We ran TM on ZrNb$_2$CN$_2$ [No. 164] (remark: doubtful: it includes the strain energy of another functional's geometry) and found that its ΔE$_f$ is -1.24 eV per atom.